Computed values

Formula; Space group; System; Theory; D(E) averaged from about 0.2 eV below to about 0.2 eV above E_F [states/eV per atom]
orthorhombic Rh-Co-Cu-Al compound RhCoCuAl3(010); Amm2; 10.4 Å slab; MS-B86bl; 0.507
CaCu2Al; R-3m; (11-20) surface, 12.6 Å film; r²SCAN+D3(BJ); 0.510